Calculated properties

Compound  Symmetry  Functional  Result
Ta6CN2  P-31m  r²SCAN  electric field gradient asymmetry η at the nitrogen nucleus 0.00; absolute value of the nuclear quadrupole coupling constant of nitrogen 0.047 MHz; highest N NQR frequency 0.035 MHz
ScFeGa  Imma  r²SCAN  mean atomic volume 15.8 Å³ per atom